Calculated properties

Calculations on amorphous La77Lu23 oxynitride with 14% N with r²SCAN+rVV10 (remark: a learned potential made the glass) yield a material density of 6.734 g cm⁻³, a Young modulus of 80.6 GPa, a mean number of nearest neighbours around a cation of 5.78, a mean nearest-neighbour bond distance of 2.404 angstrom and a formation energy of -3.30 eV per atom.

Calculations on amorphous Ni0.63Al0.29Ta0.08 with r²SCAN (remark: a learned potential made the glass) yield a material density of 8.170 g cm⁻³, a mean coordination number of 12.2, a mean nearest-neighbour bond distance of 2.567 angstrom and a formation energy of -0.360 eV per atom.

With r²SCAN+rVV10, we obtain for amorphous Hf39Al31La30 oxide (remark: a learned potential made the glass) a material density of 6.714 g cm⁻³, a Young modulus of 110 GPa, a mean number of nearest neighbours around a cation of 5.87, a mean nearest-neighbour bond distance of 2.172 angstrom and a formation energy of -3.61 eV per atom.

Calculations on amorphous hafnium silicon oxynitride (Hf0.85Si0.15O1.405N0.396) with r²SCAN+rVV10 (remark: a learned potential made the glass) yield a material density of 8.679 g cm⁻³, a Young modulus of 146 GPa, a mean number of nearest neighbours around a cation of 5.81, a mean nearest-neighbour bond distance of 2.073 angstrom and a formation energy of -3.13 eV per atom.

With r²SCAN+rVV10, we obtain for amorphous As43Si26Te31 (remark: a learned potential made the glass) a material density of 4.408 g cm⁻³, a Young modulus of 24.8 GPa, a mean coordination number of 2.96, a mean nearest-neighbour bond distance of 2.489 angstrom and a formation energy of 0.0590 eV per atom.

With r²SCAN+rVV10, we obtain for amorphous In86Si9Zn5 oxide (remark: a learned potential made the glass) a material density of 6.498 g cm⁻³, a Young modulus of 106 GPa, a mean number of nearest neighbours around a cation of 5.46, a mean nearest-neighbour bond distance of 2.122 angstrom and a formation energy of -1.90 eV per atom.

With r²SCAN+rVV10, we obtain for amorphous In53Ga37Ge10 oxide (remark: a learned potential made the glass) a material density of 6.109 g cm⁻³, a Young modulus of 108 GPa, a mean number of nearest neighbours around a cation of 5.14, a mean nearest-neighbour bond distance of 2.041 angstrom and a formation energy of -1.86 eV per atom.

Calculations on amorphous Ge0.46Se0.27Si0.17Te0.1 with r²SCAN+rVV10 (remark: a learned potential made the glass) yield a material density of 4.556 g cm⁻³, a Young modulus of 44.2 GPa, a mean coordination number of 3.27, a mean nearest-neighbour bond distance of 2.462 angstrom and a formation energy of -0.0271 eV per atom.